r²SCAN+rVV10 gives initially bare Ag(111), after adsorbing 10.4 O per nm² (0.86 nm² cell) (remark: a rebuilt layer, which a real surface needn't reach; from a provisional projection) a mean ICOHP of the intact back bonds to Ag before the modification (lifted surface Ag bonded to 2 O of the added atoms) of -0.67 eV and a mean ICOHP of the intact back bonds to Ag after the modification (lifted surface Ag bonded to 2 O of the added atoms) of -0.38 eV.
ωB97X-D3(BJ) predicts that the transition state of the gas-phase ligand exchange PtH(CH3)2Cp + AlH3 → PtH2(CH3)Cp + AlH2(CH3) (singlet path, step 2 of 2) has a Pt-C distance (bond that the reaction breaks) of 2.70 Å, a Pt-C Mayer bond order (bond that the reaction breaks) of 0.17, a Al-H distance (bond that the reaction breaks) of 1.89 Å, a Al-H Mayer bond order (bond that the reaction breaks) of 0.26, a Pt-H distance (bond that the reaction forms) of 1.61 Å and a Pt-H Mayer bond order (bond that the reaction forms) of 0.62.
r²SCAN with half a core hole predicts that an O atom (neighbours Ga at 1.84 Å (which has 4 O), Ga at 1.89 Å (4 O), Ga at 1.90 Å (4 O)) in a-InGaZnO (In:Ga:Zn = 1:4:1) (quenched sample no. 8, free of defects, convolved with a 1 eV broadening function, energies calibrated on the observed peak of ZnO) (remark: not checked against measurements; a learned potential made the glass) has a peak cross-section of the O K-edge absorption (1st of 3 peaks) of 1.32 Mb, a peak cross-section of the O K-edge absorption (2nd of 3 peaks) of 1.21 Mb and a peak cross-section of the O K-edge absorption (3rd of 3 peaks) of 0.40 Mb.
r²SCAN ΔSCF on r²SCAN+rVV10 geometries predicts that a surface Hf atom (bonded to 6 O, and to N of the adsorbate; 0.8 Å below the adsorbate-free surface's top heavy atom; one of 2 alike) beside intact adsorbed Zr(NMe2)4 on pristine (-111) facet of m-HfO2 (surface coverage 0.76 nm⁻²) (remark: its lab check passed, but had no case like this; its calibration, in a metal, may not carry over; less sure for a transition metal in a compound) has a core-level Hf 4f7/2 binding energy (from the vacuum level of the adsorbate-free surface, calibrated to one measured line) of 21.34 eV.
harmonic transition-state theory on optB88-vdW//rev-vdW-DF2 gives the decomposition step of surface-bound cyclic CH2CH2CH2CH2CH2CH2 to cyclic CH2CH2CH2CH2CH2CH plus adsorbed H on Rh(100) (remark: the same calculation in rev-vdW-DF2 missed its lab check on barriers) a log10 of the forward rate constant in s⁻¹ (200 °C) of 7.7, a log10 of the forward rate constant in s⁻¹ (300 °C) of 8.6, a log10 of the forward rate constant in s⁻¹ (400 °C) of 9.1, a log10 of the backward rate constant in s⁻¹ (300 °C, per site at unit coverages) of 8.0 and a log10 of the reaction probability per collision from the gas (300 °C) of -0.1.
ωB97M-V//r²SCAN+rVV10 gives the reaction Ga(OCH3)2* + F* → Ga vacancy + GaF(OCH3)2(g) at a top Ga atom (originally bonded to 6 F) on GaF3(01-12) at its sixfold site (2.01 nm² cell) (remark: not checked against measurements; a state may be metastable) a desorption energy of the etch product of 5.22 eV.
PBEsol gives F_i at the CoSi2(111)/Ru(0001) CSL interface (Si-terminated CoSi2) (area per solute 0.86 nm², surface cell ratio 7:13, relative rotation 5.2°, residual Ru strain 2% / 2%) (remark: not checked against measurements; an idealized interface, with no sites tried inside the Ru) a segregation energy from its most stable form, which pushes one Co off its site into an interstice, in bulk CoSi2 (negative if bound) (most stable site) of -0.34 eV.
optB88-vdW on rev-vdW-DF2 geometries predicts that an ordered monolayer of the thiol C6H6S (R-SH → RS* + H*, R = phenyl, H* on a surface anion) on bare (100) surface of MgO (3.79 molecules per square nanometre, with 2 in the computational cell) (remark: not checked against measurements; protons moved, so the layer isn't quite the equation's product) has a reaction energy per molecule (from the uncoated surface and the gas, negative if favourable) of -1.03 eV.
r²SCAN molecular dynamics predicts that the B knock-on in BN (hexagonal BN structure, atom with 3 N neighbours, 192 atoms at 0 K, lattice from r2SCAN+rVV10, recoil direction [0.37 -1 0.63 0.62] (58° from a bond), passing 0.6 Å from the N atom 4.1 Å along the path) has a greatest kinetic energy of any other atom (after a recoil of 24.8 eV) of 2.2 eV, a greatest kinetic energy of any other atom (after a recoil of 29.7 eV) of 3.1 eV, a greatest kinetic energy of any other atom (after a recoil of 35.7 eV) of 5.7 eV, a greatest kinetic energy of any other atom (after a recoil of 39.1 eV) of 7.2 eV and a greatest kinetic energy of any other atom (after a recoil of 42.8 eV) of 8.9 eV.
r²SCAN+rVV10 predicts that a bilayer of HfSSe (S-Hf-Se from the bottom) on HfSe2 midway between AbC AcB and AbC BaC stacking (sites lettered from the bottom, anions in capitals, strained to a common lattice) (remark: not checked against measurements) has an energy relative to AbC AcB stacking of 12.08 meV per unit cell, an interlayer spacing between the facing atomic planes of 3.232 Å and an electrostatic potential step (vacuum above minus below) of -58.3 mV.
HSE06 gives Be on Si's site next to interstitial H in 4H-SiC [P63mc] (in its lowest form at each charge) (remark: not checked against measurements) a relaxation volume (charge 0) of 3.0 Å³, a slope of the formation energy with tensile biaxial strain in the (001) plane (charge 0) of 15 meV/%, a slope of the formation energy with tensile strain under uniaxial stress along [100] (charge 0, minimum over orientations) of -32 meV/% and a slope of the formation energy with tensile strain under uniaxial stress along [100] (charge 0, maximum over orientations) of 25 meV/%.
r²SCAN+rVV10 gives the etch step (*O)2SiCl2 + HCl(g) + H2O(g) → (*O)SiCl3 + *OH + H2O(g) (HCl breaking the Si-O back bond, with H2O as the proton's relay) on α-quartz SiO2(0001) slab at a geminal hydroxyl coverage of 9.7 OH/nm² (1.44 nm² supercell) (remark: not checked against measurements; a proton is already shared or passed in the adsorbed state) a co-adsorption energy of both molecules before reaction (negative if bound) of -1.05 eV.